Calculated properties

We ran DFT-PBEsol on LaZrCo2SiGe (P2/c) (SL with (m, n) = (2, 2)) and found that its V/N is 17.4 Å3/atom.

We ran PET-OMat-S+D3(BJ) (machine-learned potential) on Heusler Fe2TiGe and found that its V/N is 11.7 Å3/atom.

When Cu3Ru3Ir2 (P-6m2) (SL with (m, n) = (1, 1)) is calculated with DFT-r2SCAN, the V/N is 13.2 Å3/atom.

When CoPdSi2 (P2_1/m) (SL with (m, n) = (1, 1)) is calculated with HSE12, the V/N is 12.8 Å3/atom.